## In2AgAu2 (space group Pmmn)
DFT (PBEsol) results
density of states within about 0.2 eV of the Fermi level: 0.330 states/eV per atom

## ZnBi2F8 (space group C2/m)
HSE06 hybrid DFT results
shortest distance between two atoms: 2.004 Å